Simulation summary

Td-tungsten ditelluride; r2SCAN+D3(BJ); formation energy -0.1 eV/atom; vs experimental value: formation enthalpy -38 kJ/mol (single crystal, 298.15 K, fluorine combustion calorimetry)
GaAl3As2Sb2 (Cm); HSE06; formation energy -0.4 eV/atom
Ti8GaC4 (I4/m); MS0 (remark: doubtful: it includes the strain energy of another functional's geometry); formation energy -0.7 eV/atom
ZrTiTa3Si4 (P21); r2SCAN+SOC (remark: doubtful: it includes the strain energy of another functional's geometry); formation energy -0.8 eV/atom
Ag3PtCu2Al10 (Amm2); r²SCAN; formation energy -0.1 eV/atom
ScMo5 (Cmmm); HSE06 (remark: doubtful: it includes the strain energy of another functional's geometry); formation energy 0.1 eV/atom
RbK2Cl3 (Immm); LDA (remark: doubtful: it includes the strain energy of another functional's geometry); formation energy -2.1 eV/atom
CdSbSe2I (C2/m); PBEsol; formation energy -0.5 eV/atom
Zr4IrPt (P4/mcc); optB88-vdW (remark: doubtful: it includes the strain energy of another functional's geometry); formation energy -0.8 eV/atom
Rb2Cd2SSe2 (C2/m); PET-OMAD-S+D3(BJ) (machine-learned potential); formation energy -0.9 eV/atom
Sr4InAu3N4 (I4mm); r²SCAN; formation energy -0.4 eV/atom
CoNi3Al3 (Imm2); r²SCAN; formation energy -0.3 eV/atom
CsY2Br7 (Cmmm); LAK (remark: doubtful: it includes the strain energy of another functional's geometry); formation energy -2.3 eV/atom
Y4Bi3PS4 (I-42m); r2SCAN+D3(BJ)-ATM; formation energy -1.6 eV/atom
CaMgS2O8 (P-3m1); PBEsol; formation energy -2.2 eV/atom
PbSnS2 (Pmmn); r2SCAN-L (remark: doubtful: it includes the strain energy of another functional's geometry); formation energy -0.6 eV/atom
HfGeS (P4/nmm); r²SCAN (remark: doubtful: it includes the strain energy of another functional's geometry); formation energy -1.2 eV/atom
BaZnIn4 (Cmcm); LDA (remark: doubtful: it includes the strain energy of another functional's geometry); formation energy -0.3 eV/atom
HfTaNb (I4mm); r2SCAN+SOC (remark: doubtful: it includes the strain energy of another functional's geometry); formation energy 0.1 eV/atom
Zr2CoGa (P2_1/m); r²SCAN; formation energy -0.4 eV/atom
BaFeNiP2O8 (R3); r²SCAN; formation energy -2.4 eV/atom
LaScP2 (R-3m); OFR2 (remark: doubtful: it includes the strain energy of another functional's geometry); formation energy -1.6 eV/atom
LaPdHg (P-62m); PBEsol; formation energy -0.8 eV/atom
Ta2W3 (R-3m); PET-OMat-S (machine-learned potential); formation energy -0.1 eV/atom